r2SCAN on HSE06 geometries predicts that the F_i–H_i pair in monoclinic ZrO2 (charge -1, spin 1/2, about C1 symmetry, nucleus: Zr with 7 O at 2.08 to 2.27 Å, 3.24 Å from the atom with the most spin) (remark: hardly checked against measurements for such a metal; this charge is never the stable one; much of the isotropic part may be the PAW potential's error; the isotropic part is numerically unsure by about 3 MHz; the orbital term is left out, and may be large; the isotropic part lacks core polarization; in a test radical the isotropic part was over 25% off the all-electron value) has an a_iso(⁹¹Zr) of 23.9 MHz.
r2SCAN on HSE06 geometries gives N on O's site next to a vacancy of O in HfZrO4 (Pc) (polar orthorhombic phase, Hf and Zr in alternate (001) planes, charge 0, spin 1/2, on the O site with 1 Hf and 2 Zr at a mean 2.11 Å and the O site with 2 Hf and 2 Zr at a mean 2.19 Å, about C1 symmetry, nucleus: Zr with 5 O at 2.04 to 2.26 Å and 1 N at 2.07 Å, 3.93 Å from the atom with the most spin) (remark: the isotropic part is numerically unsure by about 3 MHz; the isotropic part lacks core polarization; in a test radical the isotropic part was over 25% off the all-electron value) an a_iso(⁹¹Zr) of -16.0 MHz.